Simulation summary

When a Zn atom (in C2H5O3Zn; bonded to O, and to 2 O of the surface) of the adsorbed product of the step O-ZnEt* + O3 → O-Zn(OOOEt)* (earlier: ZnEt2 binds at O-H and loses Et as C2H6) on hydroxylated wurtzite ZnO(0001) with a bridging OH density of 5.6 × 10¹⁴ cm⁻² (surface concentration Γ = 0.92 nm⁻²) is calculated with PBEsol ΔSCF on r2SCAN+rVV10 geometries (remark: its lab check passed, but had no case like this; the slab has an unscreened polarization field; the slab's own field lowers the top's lines by roughly 0.2 eV against the substrate's; its calibration, in a metal, may not carry over; the product may have lower forms), the Zn 2p3/2 core-electron binding energy (CEBE) from the adsorbate-free substrate's vacuum level on a scale anchored to one measured line is 1024.91 eV.
We ran r2SCAN ΔSCF on r2SCAN+rVV10 geometries on a surface Zn atom (bonded to 3 O, and to C of the adsorbate; 1.5 Å below the adsorbate-free surface's top heavy atom) beside intact adsorbed MgCp2 on bare a-InGaZnO4 (surface concentration Γ = 0.86 nm⁻²) (remark: its lab check passed, but had no case like this; one small patch, and a learned potential made the glass; partly dissociated, with a bond stretched by over 18%; its calibration, in a metal, may not carry over; at best metastable, as a reacted form is lower) and found that its Zn 2p3/2 core-electron binding energy (CEBE) from the adsorbate-free substrate's vacuum level on a scale anchored to one measured line is 1027.38 eV.